First-principles data

a (001) superlattice of rock-salt SrO and BaO, 2 and 2 cation planes in turn, stress-free
functional: r²SCAN+rVV10
remark: not checked against measurements
energy relative to 0.5 rock-salt SrO + 0.5 rock-salt BaO: 59.7 meV per formula unit